formula, symmetry, functional, result
LiB6O9F, Pna21, r2SCAN, electron effective mass for density of states calculations 1.1 m₀; CB effective density of states at room temperature 2.7e+19 cm^-3; energy of the next conduction band above the lowest one 0.21 eV; effective mass (holes) 7.7 m₀; valence-band density-of-states effective mass 7.9 m₀; 300 K effective density of valence-band states NV 5.5e+20 cm^-3
NaAt, Fm-3m, r2SCAN+rVV10, electron effective mass for density of states calculations 0.21 m₀; CB effective density of states at room temperature 2.4e+18 cm^-3; energy of the next conduction band above the lowest one 4.71 eV; effective mass (holes) 1.5 m₀; valence-band density-of-states effective mass 4.4 m₀; 300 K effective density of valence-band states NV 2.3e+20 cm^-3
Na2HgGaF8, Cmmm, r2SCAN, electron effective mass for density of states calculations 19 m₀; CB effective density of states at room temperature 2.1e+21 cm^-3; energy of the next same-spin conduction band above the lowest conduction band 3.91 eV; effective mass (holes) 14 m₀; valence-band density-of-states effective mass 22 m₀; 300 K effective density of valence-band states NV 2.6e+21 cm^-3
Cs₂ZnTiS₄, "Fddd, No. 70", r2SCAN+rVV10, electron effective mass for density of states calculations 2.4 m₀; CB effective density of states at room temperature 9.1e+19 cm^-3; energy of the next conduction band above the lowest one 0.00 eV; effective mass (holes) 2.3 m₀; valence-band density-of-states effective mass 4.6 m₀; 300 K effective density of valence-band states NV 2.4e+20 cm^-3
CsSrPS₄, "P2₁/m, No. 11", r2SCAN+rVV10, electron effective mass for density of states calculations 0.72 m₀; CB effective density of states at room temperature 1.5e+19 cm^-3; energy of the next conduction band above the lowest one 0.39 eV; effective mass (holes) 1.5 m₀; valence-band density-of-states effective mass 3.6 m₀; 300 K effective density of valence-band states NV 1.7e+20 cm^-3
potassium lanthanum ferrocyanide (KLaFe(CN)₆), "P3̄1c, No. 163", r2SCAN, electron effective mass for density of states calculations 39 m₀; CB effective density of states at room temperature 6.1e+21 cm^-3; energy of the next conduction band above the lowest one 0.00 eV; effective mass (holes) 6.7 m₀; valence-band density-of-states effective mass 10 m₀; 300 K effective density of valence-band states NV 7.9e+20 cm^-3
Fr₂MnI₅, "I4mm, No. 107", r2SCAN+U+rVV10, electron effective mass for density of states calculations 2.0 m₀; CB effective density of states at room temperature 7.3e+19 cm^-3; energy of the next same-spin conduction band above the lowest conduction band 3.64 eV; separation between the spin-up and spin-down conduction band minima 2.76 eV; effective mass (holes) 1.1 m₀; valence-band density-of-states effective mass 3.5 m₀
KLuGe₂O₆, "C2/c, No. 15", r2SCAN, electron effective mass for density of states calculations 0.44 m₀; CB effective density of states at room temperature 7.4e+18 cm^-3; energy of the next conduction band above the lowest one 1.63 eV; effective mass (holes) 3.7 m₀; valence-band density-of-states effective mass 3.3 m₀; 300 K effective density of valence-band states NV 1.5e+20 cm^-3
Rb₂Y₂TiSe₆, "C2/m, No. 12", r2SCAN+rVV10, electron effective mass for density of states calculations 4.1 m₀; CB effective density of states at room temperature 2.1e+20 cm^-3; energy of the next conduction band above the lowest one 0.06 eV; effective mass (holes) 0.60 m₀; valence-band density-of-states effective mass 1.2 m₀; 300 K effective density of valence-band states NV 3.3e+19 cm^-3
C₁₄H₁₂CoN₄O₂, "C2/c, No. 15", r2SCAN+rVV10, electron effective mass for density of states calculations 5.9 m₀; CB effective density of states at room temperature 3.6e+20 cm^-3; energy of the next same-spin conduction band above the lowest conduction band 0.00 eV; separation between the spin-up and spin-down conduction band minima 0.71 eV; valence-band density-of-states effective mass 12 m₀; 300 K effective density of valence-band states NV 1e+21 cm^-3
Zn₂MoO₄(TeO₃), "P2₁, No. 4", r2SCAN, electron effective mass for density of states calculations 2.6 m₀; CB effective density of states at room temperature 1.1e+20 cm^-3; energy of the next conduction band above the lowest one 0.03 eV; effective mass (holes) 7.4 m₀; valence-band density-of-states effective mass 10 m₀; 300 K effective density of valence-band states NV 8e+20 cm^-3
TlCrH2Cl8, P-1, r2SCAN+U+rVV10, electron effective mass for density of states calculations 1.2 m₀; CB effective density of states at room temperature 3.1e+19 cm^-3; energy of the next same-spin conduction band above the lowest conduction band 0.39 eV; effective mass (holes) 10 m₀; valence-band density-of-states effective mass 8.1 m₀; 300 K effective density of valence-band states NV 5.8e+20 cm^-3